DFT results

When CaMg3Cd8Te12 (P1) is calculated with HSEsol, the calculated electronic band gap is 2.1 eV.
When Ti3Ge (P42/n) is calculated with r2SCAN, the net spin moment is 0.0 Bohr magnetons per atom.
When Bi₁₄MoO₂₄ (P1) is calculated with r2SCAN, the density is 8.50 g cm⁻³, the energy relative to competing phases is -1 meV atom⁻¹ and the cohesive energy per atom is 4.11 eV atom⁻¹.
We ran r2SCAN on the (015) surface plane of B₄TaW₂ (Immm) and found that its work function φ is 4.6 eV.
We ran HSE06 on O₁₀U₂Y₃ (C2/m) and found that its calculated electronic band gap is 1.6 eV.
When the (010) surface of Co7Ge8WTe8 (P1) is calculated with r2SCAN, the γ_surf is 0.7 J/m^2.
We ran r2SCAN on GaN₄Ti₈ (I4/m) and found that its net spin moment is 0.0 Bohr magnetons per atom.
We ran r2SCAN on the (01-18) surface plane of AlPSeZn (R3m) and found that its γ_surf is 0.7 J/m^2.